Simulation summary

When the reaction P-O + NH3 → P-NH2 + H-O of one molecule with one P-O bond in P-doped amorphous SiO2 (PSG) with eight Si atoms for every P atom (simulation cell Si32P4O74) (at one 1.55 Å bond picked as typical, with the attacked P bonded to 4 O, and the leaving O to 1 P and 1 Si at an angle of 147° to the bond) is calculated with r2SCAN on r2SCAN+rVV10 geometries (remark: barely checked against measurements; the glass is a bond-switching model; probably about 0.2 eV too low, to judge by coupled cluster on molecules), the energy of the activated complex relative to the free gas and the bare glass is 1.80 eV and the barrier to reaction from the molecule's energetically most favourable state beside the bond is 1.93 eV. We ran ωB97X-D3(BJ) on the transition state of the gas-phase abstraction reaction between TaBr5 and CH3 to give TaBr4 and CH3Br (doublet path) and found that its d(Ta–Br) of the breaking bond is 2.47 Å, its bond order (Mayer) of the Ta–Br bond undergoing cleavage is 1.08, its interatomic distance R(C-Br) of the incipient bond is 2.51 Å and its Mayer bond order of the forming C-Br bond is 0.32. When a surface O atom (bonded to Ga and In, and to Al of the adsorbate; 0.3 Å below the adsorbate-free surface's top heavy atom) beside intact adsorbed AlCl3 on bare amorphous InGaZnO4 substrate (coverage 0.86 per nm²) is calculated with PBEsol ΔSCF on r2SCAN+rVV10 geometries (remark: its lab check passed, but had no case like this; one small patch, and a learned potential made the glass), the O 1s binding energy (referenced to the vacuum level of the adsorbate-free surface, calibrated to one measured line) is 536.62 eV and the O 1s binding energy shift relative to the substrate peak is 0.53 eV. We ran r2SCAN+rVV10 on Ga on B's site beside a vacancy of N in free-standing monolayer h-BN (remark: the conduction band edge is a weakly bound state; such values missed their lab check) and found that its E_CBM - E(+/0) is 3.97 eV and its E_CBM - E(0/-) is 1.43 eV. We ran DFT-HSE06 on C in an interstitial position in beta-Si3N4 (in its lowest form at each charge) (remark: the supercell may bias an open shell's anisotropy; not checked against measurements) and found that its ε(0/-1) − E_VBM at ΔV/V = -1.5% (hydrostatic) is 2.407 eV, its ε(0/-1) − E_VBM at ΔV/V = +1.5% (hydrostatic) is 2.424 eV, its ε(0/-1) − E_VBM at -2% biaxial (001) strain is 2.220 eV, its ε(0/-1) − E_VBM at +2% biaxial (001) strain is 2.581 eV, its thermodynamic transition level (0/-1) relative to the valence band maximum, uniaxial stress along [100] giving -1% strain, energetically preferred orientation is 2.407 eV and its thermodynamic transition level (0/-1) relative to the valence band maximum, uniaxial stress along [100] giving +1% strain, energetically preferred orientation is 2.459 eV. When Mo(CO)6 adsorbed on a full inhibitor layer of methanesulfonic acid (bound by MeSO3H + OH* → CH3SO3* + H2O; 3.6 per nm²) on amorphous Al2O3 with 7.2 OH per nm² (1.11 nm² cell, gas at 10 Pa) is calculated with transition-state theory on rev-vdW-DF2//r2SCAN+rVV10 (remark: not checked against measurements; one patch of a glass that a learned potential made; the slab has a lower form; with estimated vibrations), the log10 of the equilibrium fractional coverage of the molecular (non-dissociated) precursor state at 250 °C, ignoring its reactions is -10.3. We ran PBEsol ΔSCF on r2SCAN+rVV10 geometries on an O atom (bonded to H, and to 3 Mo of the surface) of intact adsorbed OH on Mo(110)-(2×1) with 0.5 ML of O in threefold hollow sites (coverage 0.89 per nm²) (remark: not checked against measurements) and found that its O 1s binding energy shift relative to O bonded to 2 H in gas-phase H2O, with the work function of the adsorbate-free surface added is -2.50 eV. When tungsten cluster containing 4 atoms, supported on titanium(0001) (unreacted with the surface) is calculated with r2SCAN+rVV10 (remark: this method missed its lab check; the slab's magnetism may be an artefact), the energy of the heaped or upright form less the flat-lying form is 1.57 eV. When CH3CCH adsorbed on Si-terminated hexagonal MoSi2(10-11) is calculated with detailed balance with unit sticking on optB88-vdW//rev-vdW-DF2 (remark: the same calculation in rev-vdW-DF2 missed its lab check on binding energies), the desorption rate constant at 200 °C, log10(k/s⁻¹) is -8.4, the desorption rate constant at 300 °C, log10(k/s⁻¹) is -3.8 and the desorption rate constant at 400 °C, log10(k/s⁻¹) is -0.6. When a C atom (in C14H16Ru; bonded to 2 H and 2 C; one of 2 alike) of reacted Ru(EtCp)2 (split into C14H16Ru (on Ru) and 2 × H (on Ru)) on adsorbate-free Ru (0001) facet (coverage 0.99 per nm²) is calculated with r2SCAN+rVV10 (remark: other products may be lower), the shortest C–H bond length is 1.09 Å, the length of the longest carbon–hydrogen bond is 1.10 Å, the shortest C–C bond length is 1.49 Å, the largest bonded C–C distance is 1.53 Å and the height above the topmost non-hydrogen atom of the adsorbate-free surface is 4.5 Å. We ran transition-state theory on optB88-vdW//r2SCAN+rVV10 on the reaction Ru(dmbd)(CO)3 → Ru(CO)3* + dmbd* (Ru(dmbd)(CO)3 = tricarbonyl(2,3-dimethylbutadiene)ruthenium) at a full inhibitor layer of butanal (bound by butanal → C4H7O* + ½ H2; 5.6 per nm²) on bare TiN(100) (1.78 nm² cell, gas at 10 Pa) (remark: not checked against measurements; from a constrained structure, not a true saddle; the inhibitors move aside, over an unknown barrier; with estimated vibrations) and found that its decadic logarithm of the rate coefficient in s⁻¹ for reaction out of the adsorbed state at 250 °C is -41.9. When the surface reaction Al(C2H5)I_ads → Al(C2H5)_ads + I_ads on Al3Sc(111), Al/Sc termination is calculated with harmonic transition-state theory on rev-vdW-DF2 (remark: this method missed its lab check on barriers), the 200 °C forward rate constant, log10(k/s⁻¹) is 12.2, the 300 °C forward rate constant, log10(k/s⁻¹) is 12.3, the 400 °C forward rate constant, log10(k/s⁻¹) is 12.3 and the lg(k_rev/s⁻¹) at 300 °C, site-normalised, unit coverages is 11.2. We ran r2SCAN+rVV10 on CF4 adsorbed on Si(100)-(2×1), with one F on each dimer atom (coverage 0.85 per nm², intact) and found that its adsorbate charge state from Bader charge analysis (net charge, electron gain negative) is -0.01 e and its ΔE_vac on adsorption is -0.08 eV. When the band of the Mo-N stretch of NH2 bonded to Mo (mixed with the wag of NH2 bonded to Mo; one mode per cell) at the reacting site after the step O-MoCl4* + NH3 → O-MoCl3(NH2)* + HCl (earlier: MoCl5 binds at O-H and loses Cl as HCl) on α-cristobalite SiO2(101) with 4.9 single silanols per nm² (1.6 nm² cell) is calculated with r2SCAN+rVV10 (remark: not checked against measurements; the product may have lower forms), the IR intensity per cell with the field normal to the surface is 30 km/mol. When the gas-phase reaction Mo((CH3)3CN)2Cl2 → Mo(CH3C(CH3)N)((CH3)3CN)Cl2 + CH3 is calculated with rev-vdW-DF2//PBE0-D3(BJ) (remark: not checked against measurements), the reaction enthalpy at 298 K is 256.3 kJ mol⁻¹. When the reaction Mo(NtBu)2(NMe2)2 → Mo(NtBu)2(NMe2)* + NMe2* (Mo(NtBu)2(NMe2)2 = bis(tert-butylimido)bis(dimethylamido)molybdenum) on bare Pt(111) (1.07 nm² cell) is calculated with rev-vdW-DF2//r2SCAN+rVV10 (remark: r2SCAN+rVV10 missed its lab check on barriers; its electronic state is in doubt; the saddle may be that of another motion), the barrier height measured from the adsorbed state is 0.38 eV and the energy of the transition state with respect to the separated reactants is -2.59 eV. We ran transition-state theory on optB88-vdW//r2SCAN+rVV10 on tricarbonyl(trimethylenemethane)ruthenium adsorbed on a full inhibitor layer of acetic acid (bound by AcOH + OH* → C2H3O2* + H2O; 3.9 per nm²), less one molecule per cell, on a-Ta2O5 slab with 4.7 surface OH per nm² (1.27 nm² cell, gas at 10 Pa) (remark: not checked against measurements; one patch of a glass that a learned potential made; the slab has a lower form; with estimated vibrations) and found that its log10 of the equilibrium fractional coverage of the molecular (non-dissociated) precursor state at 250 °C, ignoring its reactions is -1.2. When a polar o-phase (Pca21) HfO2 (011) film with 8 layers of metal ions and vacuum on both sides (polar axis c, with 4 H2O taken up on each face and 1 × (H⁺ taken off on the positive face and H⁺ added on the negative face) per 37 Å² cell) is calculated with r2SCAN+rVV10 (remark: not checked against measurements), the mean Bader charge of H2O bound to no cations (at the polarization's negative face) is 0.00 e, the average bond length of H2O coordinated to 1 cation on the negatively polarized surface is 2.35 Å and the average Bader charge of H2O coordinated to 1 cation on the negatively polarized surface is 0.00 e. When the aqueous HF/acetic acid etch step that breaks the Si-O bond of the SiO2 model cluster Si(OSiH3)F2-OSiH3 (3 further explicit waters, etchant at 1 mol/L, its parts already together, associative path) is calculated with r2SCAN-D4/SMD//B3LYP-D4 (remark: this method missed its lab check), the Gibbs energy change ΔG for forming the prereaction complex from the separated reactants at 25 °C is 25.3 kJ mol⁻¹, the free energy of the Si–F bond-forming transition state TS1 relative to the isolated reactants at 25 °C is 31.7 kJ mol⁻¹, the free energy of the adduct intermediate relative to the isolated reactants at 25 °C is 6.2 kJ mol⁻¹ and the Gibbs free energy of the product complex relative to the separated reactants at 25 °C is 30.7 kJ mol⁻¹. When the H-elimination step cyclo[CH2CH2CH2CH2CH2CH2CHCH]* → cyclo[CH2CH2CH2CHCH2CH2CHCH]* + H* on an Rh(211) slab is calculated with rev-vdW-DF2, the breaking C-H bond distance at the TS is 1.61 Å, the imaginary frequency of the transition state (magnitude, rigid slab) is 238 cm-1, the net Bader charge of the adsorbate at the transition state is -0.08 e and the ZPE difference between transition state and initial state is -0.19 eV. When the initial uptake of Mo(C6H6)2 with no inhibitor on bare Mo(110) versus methylated amorphous SiO2 (a model of SiOCH), with 2.8 Si-CH3 and 1.4 OH per nm² (precursor at 10 Pa) is calculated with transition-state theory on optB88-vdW//r2SCAN+rVV10 (no better than guessing on published processes) (remark: r2SCAN+rVV10 missed its lab check on sticking probabilities; first steps on ideal surfaces, not a film's selectivity; one patch of a glass that a learned potential made; the limits are for a further step that takes 1 s or no time; the slab may have a lower form; this approach missed its lab check on selectivity; uptake on Mo(110) may be too high; uptake on SiOCH may be too low), the lower bound on the uptake rate on Mo(110) relative to that on SiOCH at 250 °C, as log10 is 9.0, the lower bound on the uptake rate on Mo(110) relative to that on SiOCH at 350 °C, as log10 is 8.3, the orders of magnitude by which uptake on Mo(110) is faster than on SiOCH at 250 °C, upper limit is 11.8 and the orders of magnitude by which uptake on Mo(110) is faster than on SiOCH at 350 °C, upper limit is 12.7. We ran ωB97M(2) with measured sublimation enthalpies on the reaction Ir(EtCp)(CO)2(g) + 1/2 O3(g) → Ir(s) + cyclo[C(CHCH3)CHCHCHCH](g) + 2 CO(g) + 1/2 O2(g) + 1/2 H2O(g) (remark: the same calculation in ωB97M-V missed its lab check) and found that its enthalpy change of the reaction at 298 K is 0.60 eV. When the ligand transfer F* + TiCl4 → Cl* + TiFCl3, which hands Cl to a top Zr atom (originally bonded to 5 F and 3 O) on fluorinated (-111) facet of m-ZrO2 carrying 18.0 F per square nanometre (1.33 nm² cell) is calculated with r2SCAN+rVV10 (remark: the starting site has a lower form; the surface is metastable, as it has a lower form), the ZPE correction to the activation energy from the adsorbed state is -0.02 eV, the zero-point energy correction to the transition-state energy, relative to the separated reactants is 0.02 eV and the zero-point energy change upon adsorption prior to reaction is 0.04 eV. When the gas-phase reaction [GaMe2(OtBu)]2 → 2 GaMe2(OtBu) is calculated with a collision-limit estimate on ωB97M(2)//PBE0-D3(BJ) (remark: not checked against measurements), the log10 of an upper bound on the high-pressure rate constant in s⁻¹ at 200 °C is -0.6, the log10 of an upper bound on the high-pressure rate constant in s⁻¹ at 300 °C is 3.2 and the log10 of an upper bound on the high-pressure rate constant in s⁻¹ at 400 °C is 5.8. When the gas-phase dissociative electron attachment e⁻ + Sb(OMe)2 → Sb(OMe)⁻ + OCH3 is calculated with CCSD(T)//ωB97X-D3(BJ) (remark: not checked against measurements), the 0 K thermochemical limit for the reaction is 1.75 eV. When the aqueous equilibrium [Ru(H2O)6]³⁺ + C6H12NO4⁻ ⇌ [Ru(C6H12NO4)(H2O)2]²⁺ + 4 H2O (ligand, in any protonation state: bicinate) is calculated with PBE0-D3(BJ)/SMD//B3LYP-D4 with 12 explicit outer waters (remark: the same calculation in ωB97M-V/SMD missed its lab check; the method's mean absolute error on like measurements is 2.2 log units), the log10 of the complex formation constant at 25 °C is 19.7. When the surface reaction CH2CHCHC_ads → CHCHCHC_ads + H_ads on IrAl(110), Al/Ir termination is calculated with RPBE//rev-vdW-DF2, the barrier height from the adsorbed reactant to the transition state is 0.72 eV. We ran rev-vdW-DF2 on scission of surface-bound Al(CH3)2Cl into surface-bound Al(CH3)Cl and CH3 on Ni(111) (remark: it probably has a faster way to split) and found that its breaking Al-C bond distance at the TS is 2.87 Å, its imaginary frequency of the transition state (magnitude, rigid slab) is 38 cm-1, its net Bader charge of the adsorbate at the transition state is 0.36 e and its ZPE difference between transition state and initial state is -0.01 eV. We ran r2SCAN+rVV10 on r2SCAN geometries on a single Ga impurity atom in H-free SiOC glass with 9% C (charge +1, Fermi level at mid-gap, mean over cells' lowest sites) (remark: not checked against measurements; the glass is a bond-switching model) and found that its incorporation energy with respect to bulk Ga is 0.89 eV and its solution energy relative to a free gallium atom is -2.14 eV. When a surface O atom (bonded to 3 Ti, and to Hf of the adsorbate; 1.2 Å below the adsorbate-free surface's top heavy atom; one of 2 alike) beside the adsorbed product of the step HfCl3* → HfCl2* + Cl* (earlier: HfCl4 dissociates at its bond to Cl) on bare anatase TiO2(101) (coverage 0.86 per nm²) is calculated with r2SCAN ΔSCF on r2SCAN+rVV10 geometries (remark: its lab check passed, but had no case like this; the product may have lower forms), the O 1s binding energy (referenced to the vacuum level of the adsorbate-free surface, calibrated to one measured line) is 535.84 eV, the O 1s binding energy shift relative to the substrate peak is 0.26 eV, the initial-state contribution to the O 1s core-level shift relative to the substrate peak is 0.03 eV and the O 1s XPS shift due to final-state effects, measured from the substrate's own peak is 0.23 eV. When CoH(PF3)4 adsorbed on Co/Si-terminated CoSi(100) is calculated with optB88-vdW//rev-vdW-DF2 (remark: the same calculation in rev-vdW-DF2 missed its lab check), the adsorption energy, with more negative values meaning stronger binding is -0.95 eV and the formation energy referenced to solid Co and gas-phase HF, PH3 and H2 is -9.15 eV. We ran r2SCAN+rVV10 on wurtzite Al0.67Sc0.33N in which Mg replaces 6.25% of the cations and 2.08% of the N sites are left vacant for charge compensation (stress-free, one quasi-random Al29Sc16Mg3N47 cell) and found that its mean BEC of Al perpendicular to c is 2.62 e, its mean Born effective charge of aluminum parallel to the c axis is 2.76 e, its mean BEC of Sc perpendicular to c is 2.98 e, its mean Born effective charge of scandium parallel to the c axis is 3.25 e, its mean BEC of Mg perpendicular to c is 1.80 e and its mean Born effective charge of magnesium parallel to the c axis is 1.81 e.